First-principles data

Crystal, Symmetry, Theory, Result
Hf2V3Ga, R-3m, DFT-r2SCAN, interband ε2 (3 eV) 16; interband ε2 (5 eV) 7.8
LaYCu3, Cmcm, DFT-r2SCAN, interband ε2 (3 eV) 8.4; interband ε2 (5 eV) 4.6
SrPtZn2, Cmcm, DFT-r2SCAN, interband ε2 (0.5 eV) 55; interband ε2 (0.75 eV) 45; interband ε2 (1 eV) 29; interband ε2 (1.25 eV) 24; interband ε2 (1.5 eV) 21; interband ε2 (2 eV) 14
TiTa3C2As2, P3m1, DFT-r2SCAN, interband ε2 (0.5 eV) 31; interband ε2 (0.75 eV) 24; interband ε2 (1 eV) 30; interband ε2 (1.25 eV) 31; interband ε2 (1.5 eV) 27; interband ε2 (2 eV) 22
LaPt2Ga2, "I4/mmm, #139", DFT-r2SCAN, interband ε2 (3 eV) 13; interband ε2 (5 eV) 7.1
Sr2PdAu3Ga4, "P-4m2, #115", DFT-r2SCAN, interband ε2 (3 eV) 6.0; interband ε2 (5 eV) 6.0
Zr7Zn, "Fm-3m, #225", DFT-r2SCAN, interband ε2 (0.5 eV) 108; interband ε2 (0.75 eV) 72; interband ε2 (1 eV) 43; interband ε2 (1.25 eV) 37; interband ε2 (1.5 eV) 31; interband ε2 (2 eV) 14
MgCoSi3, "Cmmm, #65", DFT-r2SCAN, interband ε2 (3 eV) 14; interband ε2 (5 eV) 12